Computed values

Calculations on Zr$_{3}$GeO$_{8}$ (space group #121) with r2SCAN yield an energy separation to the next conduction band at the CBM of 0.15 eV, a smallest separation ΔE$_{min}$ to the next band for near-edge hole states of 0.00 eV, a minimum eigenvalue of the hole effective-mass tensor of 2.40 m0, a maximum eigenvalue of the hole effective-mass tensor of 2.77 m0, a magnitude of the exchange splitting of the valence band edge of 0.00 eV and an energy separation to the next band at the valence band maximum of 0.00 eV.

Calculations on SnZrO$_{4}$ (space group #13) with r2SCAN yield a shear elastic modulus of 79 GPa and a Young's modulus E of 208 GPa.

With r2SCAN, we obtain for SnBa (space group #63) a density of 5.32 g/cm3, a decomposition energy ΔE$_{d}$ (compound minus competing phases) of -60 meV atom⁻¹, a cohesive energy of 3.50 eV per atom and a density of states at the Fermi level of 0.25 per eV per atom.

With r2SCAN, we obtain for the (0001) surface of Sn$_{6}$Zn$_{7}$K$_{4}$Sb$_{10}$ (space group #161) a γ$_{surf}$ of 0.41 J m⁻².

With PBEsol, we obtain for Mo$_{2}$U$_{2}$C$_{3}$ (space group #12) a density of 12.67 g/cm3, a decomposition energy ΔE$_{d}$ (compound minus competing phases) of 65 meV atom⁻¹ and a density of states at the Fermi level of 0.94 per eV per atom.

Calculations on Th$_{2}$LuH$_{6}$ (space group #139) (spin-orbit: if heavy) with Ziman's formula (on r2SCAN's electron-phonon coupling, with PBEsol's spin-orbit correction) yield a d ln ρ$_{e}$-ph/dT at T = 300 K (r2SCAN, SOC-corrected where applicable) of 0.416 % per K.

Calculations on AlZn$_{2}$Cu$_{6}$ (space group #71) with phonons alone in PBEsol, at 300 K yield an electron MFP at 300 K of 20.1 nm.

With r2SCAN, we obtain for Sn$_{4}$Cu$_{3}$ (space group #166) a formation energy from the elements of 0.06 eV per atom.

Calculations on Mo$_{3}$KSe$_{3}$ (space group #176) with r2SCAN yield a density of 5.70 g/cm3, a decomposition energy ΔE$_{d}$ (compound minus competing phases) of -113 meV atom⁻¹ and a cohesive energy of 4.46 eV per atom.

Calculations on the (310) surface of ordered In$_{0.25}$Ga$_{0.75}$Sb (space group #215) with r2SCAN+rVV10 yield a γ$_{surf}$ of 0.71 J m⁻².

With Boltzmann equation in r2SCAN, we obtain for WZnN$_{2}$ (space group #160) (temperature: 300) (remark: without scattering by electrons) an isotropic average of the lattice thermal conductivity tensor at 300 K (Boltzmann transport, r2SCAN meta-GGA) of 20.83 W/m-K, a minimum over directions of the r2SCAN lattice thermal conductivity (LTC) at 300 K of 11.66 W/m-K and a κ$_{ph}$ anisotropy (most conductive over least conductive direction) at T = 300 K in r2SCAN of 2.2.

Calculations on Pd$_{4}$Lu$_{5}$La$_{3}$ (space group #123) with r2SCAN yield a density of 9.60 g/cm3, a decomposition energy ΔE$_{d}$ (compound minus competing phases) of 36 meV atom⁻¹, a cohesive energy of 4.76 eV per atom and a density of states at the Fermi level of 0.82 per eV per atom.